crystal & space group & case & theory & remark & result & observed \\
\hline
AlFe$_5$Si$_4$ & P4/mmm & - & HSE12 & - & calculated band gap 0.00 eV & - \\
ordered Cs$_{0.5}$Rb$_{0.5}$SnBi & Cm & - & PET-OMat-S+D3(BJ) (machine-learned potential) & - & volume 41.8 Å³ per atom & - \\
Hf6Ni2CO & C2/m & - & hybrid DFT (HSE06) & - & density of states within about 0.4 eV of the Fermi level 0.355 states/eV per atom & - \\
HfNi3Zn2 & P-3m1 & (10-10) surface, 10.8 Å film & BLYP & - & density of states within about 0.2 eV of the Fermi level 0.605 states/eV per atom & - \\
FeSi$_2$ & P4/mmm & - & PBEsol+DMFT & - & largest lasting moment of a d shell in the paramagnet 0.178 μB; largest instantaneous moment of a d shell 1.573 μB; mass enhancement of the quasiparticles 1.353 & - \\
HP2-SiS$_2$ & - & tungsten-for-silicon substitution (site 1 of 3), 1 out of 12 & optB88-vdW & doubtful: it includes the strain energy of another functional's geometry & substitution energy 2.25 eV & - \\
TaGaO$_4$ & I4$_1$md & - & r2SCAN+D3(BJ)-ATM & - & hole mass (harmonic mean over directions) 1.897 m_e & - \\
AgIn5 & Cmmm & (010) surface, 13.1 Å film & r2SCAN+D3(BJ) & - & surface energy 0.52 J/m² & - \\
HfPd2Cu & I4/mmm & (100) surface, 5.9 Å film & DFT (r2SCAN) & - & surface energy 2.15 J/m² & - \\
ordered Sc$_2$S$_{2.5}$Se$_{0.5}$ & C2/m & (010) slab, film thickness 7.4 Å & DFT (r2SCAN) & - & calculated smallest direct gap 1.797 eV & - \\
PtSn$_2$Se$_6$ & C2/m & chlorine-for-selenium substitution (next to 1 Pt and 2 Sn), 1 out of 18 & rev-vdW-DF2 & - & calculated widest gap near the Fermi level 0.384 eV; calculated gap between filled and empty levels 0.000 eV & - \\
ScSb & P6$_3$/mmc & - & DFT (PBEsol) & - & density of states within about 0.2 eV of the Fermi level 0.213 states/eV per atom & - \\
AuPd$_2$ & C2/c & (001) slab, film thickness 4.6 Å & OFR2 & - & density of states within about 0.2 eV of the Fermi level 1.775 states/eV per atom & - \\
Zn$_2$CdBeS$_4$ & R3m & neutral zinc-on-beryllium antisite defect, 32-atom supercell & DFT (r2SCAN) & - & mean outward shift of the defect site's first shell of neighbours 0.135 Å; largest shift of a host atom 0.156 Å & - \\
PbTi$_2$Ba$_3$O$_9$ & P$\bar{3}$m1 & neutral vacancy on the barium sublattice (site 2 of 2), 30-atom supercell & hybrid DFT (HSE06) & doubtful: the moment doesn't fit the electron count, so bands are partly filled on this k-mesh & calculated widest gap near the Fermi level 2.419 eV; calculated gap between filled and empty levels 0.000 eV; net spin moment of the cell 1.5 μB; largest spin moment on one atom 0.225 μB & - \\
RuTa$_2$ & P4/mmm & - & DFT-LDA & doubtful: it includes the strain energy of another functional's geometry & formation energy -0.22 eV per atom & - \\
Al$_8$Ni$_3$CoRu$_4$ & I4/mmm & - & AM05 & doubtful: it includes the strain energy of another functional's geometry & formation energy -0.72 eV per atom & - \\
AlTaTiN & P$\bar{6}$m2 & (11$\bar{2}$0) slab, film thickness 4.5 Å & r2SCAN+SOC & - & work function 3.71 eV & - \\
Ni$_2$PdTi$_3$ & P4/mmm & - & PET-OMat-S (machine-learned potential) & - & lowest optical phonon at the zone centre (negative if imaginary) 71.62 cm⁻¹ & - \\
GaAg$_2$SrSi & I4mm & (100) slab, film thickness 6.7 Å & vdW-DF2 & - & work function 3.63 eV & - \\
Zn$_2$Sc$_2$O$_5$ & P$\bar{3}$m1 & (10$\bar{1}$0) slab, film thickness 8.3 Å & DFT (r2SCAN) & - & ionization energy 6.08 eV & - \\
Ni5Cu & P4/mmm & - & PBEsol+SOC & - & calculated band gap 0.00 eV & - \\
monoclinic Y2O3 & C2/m & Sr substituting for Y (site 2 of 3), 1 in 12 & DFT (r2SCAN) & - & substitution energy 4.72 eV & - \\
RhPdSrGe$_2$ & P4/nmm & neutral vacancy on the rhodium sublattice, 30-atom supercell & vdW-DF3-opt2 & - & density of states within about 0.4 eV of the Fermi level 0.500 states/eV per atom & - \\
SnTe$_3$ & P4/nmm & - & v2-sregTM & - & density of states within about 0.2 eV of the Fermi level 0.450 states/eV per atom & - \\
Ga$_4$V$_2$Mg & I4/mmm & neutral vacancy on the magnesium sublattice, 28-atom supercell & DFT (PBEsol) & - & density of states within about 0.4 eV of the Fermi level 0.595 states/eV per atom & - \\
YLaPS & R3m & neutral vacancy on the sulfur sublattice, 52-atom supercell & DFT (r2SCAN) & - & density of states within about 0.4 eV of the Fermi level 0.347 states/eV per atom & - \\
ZrSiC$_2$ & P3m1 & niobium-for-zirconium substitution, 1 out of 9 & DFT (r2SCAN) & - & lattice constant a 3.361 Å; lattice constant c 5.410 Å; mean distance from the doped site to its 4 nearest neighbours 2.046 Å; change in volume per atom -0.971 % & - \\
MnKCsCl$_4$Br$_2$ & I$\bar{4}$m2 & - & DFT (r2SCAN) & doubtful & hole mass (harmonic mean over directions) 1.292 m_e & - \\
TiNi & I4/mmm & - & PBEsol+DMFT & - & calculated band gap 0.00 eV & TiNi (phase not stated): band gap 0 eV (metallic, no gap) \\
V$_2$MgO$_4$ & I4$_1$/amd & aluminum-for-vanadium substitution, 1 out of 8 & DFT (r2SCAN) & doubtful: the cells may differ in a second way, such as a distortion that only some of them made, so their differences needn't come from the stated change & density of states within about 0.4 eV of the Fermi level 0.170 states/eV per atom & - \\
Rh$_4$Pt & I4/m & - & HSE12s & - & calculated band gap 0.00 eV & - \\